| formula | system | method | remark | difference in gas-referenced transition-state energy between the covered and clean surfaces (covered − clean) [eV] |
|---|---|---|---|---|
| reaction SiH3CH3* → CH3* + SiH3* on Co/Si-terminated CoSi(100) precovered with 6.8 CH3 per nm² | periodic surface cell of 1.17 square nanometres | rev-vdW-DF2 | this method missed its lab check on clean surfaces' barriers; the layer rearranges into a higher form than its reference, and a lower one may exist; the clean surface was searched harder than the layer; the clean surface's value is doubtful | 1.27 |
| reaction Ir(C2H4)2(acac)* → Ir(C2H4)(acac)* + C2H4* on Ir(111) precovered with 2.5 acac per nm² | 1.61 nm² cell, acac: acetylacetonate | rev-vdW-DF2 | this method missed its lab check on clean surfaces' barriers; the barrier may be far too high, as the path may not begin at the reactant's lowest pose; it binds differently on the clean surface; the clean surface's value is doubtful | 2.85 |
| SiH3CH3(ads) → SiH2CH3(ads) + H(ads) on NbSi2(10-12) (Si termination, Br precoverage 6.5 nm⁻²) | periodic surface cell of 1.53 square nanometres | r2SCAN+rVV10//rev-vdW-DF2 | the same calculation in rev-vdW-DF2 missed its lab check on clean surfaces' barriers; the surface itself rearranges; it binds differently on the clean surface | 1.38 |
| decomposition of surface-bound RhH(CO)4 to surface-bound Rh(CO)4 and H on Rh(111) with 7.9 coadsorbed O atoms per nm² | periodic surface cell of 1.01 square nanometres | optB88-vdW//rev-vdW-DF2 | the same calculation in rev-vdW-DF2 missed its lab check on clean surfaces' barriers; the layer rearranges into a higher form than its reference, and a lower one may exist; the search may have missed a lower arrangement of the layer; the saddle is mainly another motion than the bond's breaking; it binds differently on the clean surface; the clean surface's value is doubtful | 2.13 |
| the reaction W(CH3)6* → W(CH3)5* + CH3* on Si-terminated tetragonal WSi2(112) precovered with 7.2 H per nm² | 1.24 nm² cell | RPBE//rev-vdW-DF2 | - | 0.76 |
| SiH4(ads) → SiH3(ads) + H(ads) on Mo3Si(110) (Si termination, Si precoverage 17.7 nm⁻²) | periodic surface cell of 1.35 square nanometres | r2SCAN+rVV10//rev-vdW-DF2 | the same calculation in rev-vdW-DF2 missed its lab check on clean surfaces' barriers; the saddle has no imaginary mode on a rigid slab; the search may have missed a lower arrangement of the layer; it binds differently on the clean surface | 1.76 |
| reaction Mo(CH2CHCH2)Cp(CO)2* → MoCp(CO)2* + CH2CHCH2* on Mo(321) precovered with 6.6 CO per nm² | periodic surface cell of 1.67 square nanometres | r2SCAN+rVV10//rev-vdW-DF2 | the same calculation in rev-vdW-DF2 missed its lab check on clean surfaces' barriers; the barrier may be far too high, as the path may not begin at the reactant's lowest pose; the clean surface was searched harder than the layer; the saddle is mainly another motion than the bond's breaking; the clean surface's value is doubtful; it binds differently on the clean surface | 2.41 |
| the reaction IrCl(CO)3* → IrCl(CO)2* + CO* on Al/Ir-terminated IrAl(110) precovered with 2.0 CH3CH(CH2)CH3 per nm² | 1.02 nm² cell | RPBE//rev-vdW-DF2 | the clean surface's value is doubtful; further bonds break past the saddle | 0.37 |